First-principles data

IrGe in P6₃mc; WC (remark: doubtful: it includes the strain energy of another functional's geometry); energy relative to the Pnma structure: 615.3 meV/atom
SnBr₂ in P3̄m1; PET-MAD-S 1.6 (machine-learned potential) (remark: doubtful: it includes the strain energy of another functional's geometry); energy relative to the Pnma structure: 33.83 meV/atom
VNiSi in P63/mmc; rSCAN (remark: doubtful: it includes the strain energy of another functional's geometry); energy relative to the Pnma structure: 104.5 meV/atom
LiVPO₅ in C2/m; revTPSS (remark: doubtful: it includes the strain energy of another functional's geometry); energy relative to the Pnma structure: 67.01 meV/atom
OF₂ in P4₂/mnm; SevenNet-0 (machine-learned potential) (remark: doubtful: it includes the strain energy of another functional's geometry); energy relative to the Pnma structure: 478.7 meV/atom
cotunnite-type SnCl₂ in Pnma, initial space group P21/c; vdW-DF-cx; energy relative to the Pnma structure: 0.04 meV/atom
CsCl-type IrGa; WC (remark: doubtful: it includes the strain energy of another functional's geometry); energy relative to the Pnma structure: -106.3 meV/atom
HfSi in F-43m; PBEsol; energy relative to the Pnma structure: 1492 meV/atom
ZrMoSi in I4/mmm; AM05 (remark: doubtful: it includes the strain energy of another functional's geometry); energy relative to the Pnma structure: 82.52 meV/atom
ScPdGa in P-6m2; WC (remark: doubtful: it includes the strain energy of another functional's geometry); energy relative to the Pnma structure: 44.68 meV/atom
WP in Fm-3m; RPA@r2SCAN; energy relative to the Pnma structure: 811.7 meV/atom
CsPbBr₃ in R3̄c; WC (remark: doubtful: it includes the strain energy of another functional's geometry); energy relative to the Pnma structure: 5.15 meV/atom